Simulation summary

Formula & Space group & Case & Theory & Remark & Result \\
\hline
P21/m HfTe3(001) on P4/nmm WO3(001) & - & - & r2SCAN+rVV10 & - & minimum interfacial distance 3.12 Å; dipole-induced potential shift at the interface -1.90 eV \\
rhombohedral Sr₂NBr(101̄4)/hexagonal BN(0001) heterojunction & - & - & r2SCAN+rVV10 with HSE06 band edges & - & barrier height for holes going from Sr₂NBr to BN 3.41 eV; barrier height for electrons going from BN to Sr₂NBr 0.771 eV \\
calcium plumbate & Pbam & partner: Ag(111) & r2SCAN+rVV10 & - & adhesion energy per unit area on Ag(111) calculated with r2SCAN+rVV10 1.14 J/m2; Wad/W_coh with Ag(111) (r²SCAN+rVV10) 0.48; Ag(111) interface energy σ_int from r2SCAN+rVV10 1.46 J/m2 \\
cubic ZnS(110) with a hexagonal Be(101̄0) overlayer & - & - & r2SCAN+rVV10 & - & minimum interfacial distance 2.09 Å; dipole-induced potential shift at the interface -0.170 eV \\
cubic LaPt₂(110)/α-CaF₂(110) & - & - & r2SCAN+rVV10 with HSE06 band edges & this method failed a lab check: a barrier's change between two metals on one substrate & electron barrier height 2.82 eV; hole barrier height 6.67 eV \\
cubic antiperovskite Sr₃BiN(110) with a cubic BaF₂(110) overlayer & - & - & r2SCAN+rVV10 & - & W_sep 0.688 J/m2; minimum interfacial distance 2.37 Å; dipole-induced potential shift at the interface -0.769 eV \\
β-TeO₃(011̄2) with an orthorhombic LiB₃O₅(100) overlayer & - & - & r2SCAN+rVV10 & - & W_sep 1.62 J/m2; minimum interfacial distance 1.50 Å; dipole-induced potential shift at the interface -1.88 eV \\
P6/mmm LaGa2(0001) on Fm-3m BaF2(111), fit 2 & - & - & r2SCAN+rVV10 & this method failed a lab check: work of separation & W_sep 0.477 J/m2 \\
MgVO2 & R-3m & - & DFT (r2SCAN) & - & magnetic moment per atom 0.00 μ_B/atom \\
cubic BaSnO₃(100) with a cubic CaS(100) overlayer & - & - & r2SCAN+rVV10 & - & W_sep 2.01 J/m2; minimum interfacial distance 2.46 Å; dipole-induced potential shift at the interface 0.142 eV \\
I41/amd HfSiO4(110) on Fm-3m Na2Te(110) & - & - & r2SCAN+rVV10 & - & W_sep 0.905 J/m2; minimum interfacial distance 2.20 Å; dipole-induced potential shift at the interface 0.980 eV \\
ZnCr4AsS4 & P3m1 & (10-13) surface & DFT (r2SCAN) & - & surface formation energy 0.48 J/m2 \\
cubic SrF₂(111) with a monoclinic Nb₆C₅(110) overlayer & - & - & r2SCAN+rVV10 & - & minimum interfacial distance 2.12 Å; dipole-induced potential shift at the interface 0.937 eV \\
bct In(001) with a L12 TmIn₃(100) overlayer, coincidence cell 2 & - & - & r2SCAN+rVV10 & - & W_sep 1.78 J/m2; minimum interfacial distance 3.29 Å; contact potential difference Φ(TmIn₃) − Φ(In) -0.420 eV \\
AlHf₆Ru₄Y & P4/mmm & - & DFT (r2SCAN) & - & max. atomic moment 0.22 μ_B; μ_0M_s 0.00 T; magnitude of the spin polarisation of the Fermi-level density of states 0.00 %; energetic preference for ferromagnetism over the lowest-lying alternative ordering -21 meV per magnetic atom \\
rutile-type IrO₂(110)/β-TeO₃(123̄2) & - & - & r2SCAN+rVV10 with HSE06 band edges & this method failed a lab check: a barrier's change between two metals on one substrate & electron barrier height 0.743 eV; hole barrier height 2.40 eV \\
rhombohedral La₂GeI₂(0001)/cubic CdTe(111)A heterojunction, coincidence cell 2 & - & - & r2SCAN+rVV10 with HSE06 band edges & - & barrier height for holes going from La₂GeI₂ to CdTe -0.463 eV; barrier height for electrons going from CdTe to La₂GeI₂ -1.12 eV \\
orthorhombic LaInO₃(100) with a full-Heusler Co₂FeAl(110) overlayer & - & - & r2SCAN+rVV10 & - & minimum interfacial distance 1.86 Å; dipole-induced potential shift at the interface 1.13 eV \\
rhombohedral MgTiO₃(101̄4) with an orthorhombic Sr₂SnS₄(010) overlayer & - & - & r2SCAN+rVV10 & - & W_sep 0.750 J/m2; minimum interfacial distance 2.37 Å; dipole-induced potential shift at the interface -0.482 eV \\
cubic BaO(100)/cubic NaCl(100) heterojunction & - & - & r2SCAN+rVV10 with HSE06 band edges & - & barrier height for holes going from BaO to NaCl 2.09 eV; barrier height for electrons going from NaCl to BaO -1.37 eV \\
trigonal BaMg₂Bi₂(0001) with a cubic KCl(100) overlayer & - & - & r2SCAN+rVV10 & - & W_sep 0.415 J/m2; minimum interfacial distance 2.55 Å; dipole-induced potential shift at the interface -1.54 eV \\
P-3m1 La2O2S(0001) on R-3m LaSb5O12(10-11) & - & - & r2SCAN+rVV10 with HSE06 band edges & - & barrier height for holes going from La₂O₂S to LaSb₅O₁₂ 1.30 eV; barrier height for electrons going from LaSb₅O₁₂ to La₂O₂S 0.683 eV \\
B₃Be₈Li₃O₁₆Zn₂ & P4̄ & - & DFT (r2SCAN) & - & lattice mismatch strain on Ge(001) (best symmetry-preserving match) 0.5 %; misfit strain for the best simple symmetry-preserving match to Ge(001) 0.5 %; epitaxial strain on Ge(001) (best simple match) 0.5 % \\
Fm-3m LiCl(100) on P-3m1 Nd2O3(01-11) & - & - & r2SCAN+rVV10 with HSE06 band edges & 4f levels left out & barrier height for holes going from LiCl to Nd₂O₃ -1.66 eV; barrier height for electrons going from Nd₂O₃ to LiCl 0.959 eV \\
Fm-3m Pt(100) on P4/nmm LaOBr(001) & - & - & r2SCAN+rVV10 & this method failed a lab check: work of separation & W_sep 0.603 J/m2 \\
4H-SiC with an a-La₀.₉Y₀.₁O₁.₅ overlayer & - & - & dielectric-dependent PBE0 & a learned potential made the glass & computed insulator band gap 5.12 eV \\
cubic BAs(111)A with a bct In(101) overlayer, coincidence cell 2 & - & - & r2SCAN+rVV10 & - & minimum interfacial distance 2.31 Å; dipole-induced potential shift at the interface -1.32 eV \\
tetragonal ZnF₂(100)/trigonal HfS₂(0001) heterojunction & - & - & r2SCAN+rVV10 with HSE06 band edges & - & barrier height for holes going from ZnF₂ to HfS₂ -3.23 eV; barrier height for electrons going from HfS₂ to ZnF₂ 1.07 eV \\
tetragonal WSi₂(001)/cubic BaTe(100) & - & - & r2SCAN+rVV10 with HSE06 band edges & this method failed a lab check: a barrier's change between two metals on one substrate & electron barrier height 0.770 eV; hole barrier height 1.27 eV \\
cubic ZrO₂(111) with an orthorhombic PtO₂(010) overlayer & - & - & r2SCAN+rVV10 & - & W_sep 2.44 J/m2; minimum interfacial distance 1.97 Å; dipole-induced potential shift at the interface 1.61 eV \\
monoclinic ScAl₃N₄(010) [wurtzite (11-20)] with a body-centered cubic W(110) overlayer & - & - & r2SCAN+rVV10 & - & minimum interfacial distance 1.94 Å; dipole-induced potential shift at the interface 1.73 eV \\
P41212 Ti5Si4(001) on Fm-3m BaSe(100) & - & - & r2SCAN+rVV10 with HSE06 band edges & this method failed a lab check: a barrier's change between two metals on one substrate & electron barrier height 0.465 eV; hole barrier height 2.20 eV \\